Calculated properties

* oxygen vacancy complexed with chlorine in the vicinity of the interface of amorphous Al2O3 with bixbyite-type In2O3(001), 5.2 Å from interface 1 on the amorphous Al2O3 side: HSE (remark: one site in one model; shallow levels aren't counted) equilibrium charge state at any Fermi energy within the band gap of bixbyite-phase In2O3 1 e